* rocksalt MgO with 1 B_Mg and 1 Li_Mg per 16 f.u., lowest arrangement found, stress-free, space group Cm, pseudocubic axes a ≤ b ≤ c: PBEsol on r2SCAN+rVV10 geometries (remark: not checked against measurements) site-averaged aa component of the Mg Born effective charge tensor 1.97 e, average Born dynamical charge of Mg along b 1.97 e, mean magnesium Born dynamical charge along c 1.96 e, site-averaged aa component of the B Born effective charge tensor 2.30 e, average Born dynamical charge of B along b 2.30 e, mean boron Born dynamical charge along c 2.32 e
* zirconium-substituted rock-salt MgO with 2 Mg vacancies, 2 Zr for Mg per 16 formula units, lowest arrangement found, stress-free, space group C2/m, pseudocubic axes a ≤ b ≤ c: PBEsol on r2SCAN+rVV10 geometries (remark: not checked against measurements) site-averaged aa component of the Mg Born effective charge tensor 2.03 e, average Born dynamical charge of Mg along b 2.03 e, mean magnesium Born dynamical charge along c 2.03 e, site-averaged aa component of the Zr Born effective charge tensor 4.77 e, average Born dynamical charge of Zr along b 4.49 e, mean zirconium Born dynamical charge along c 4.49 e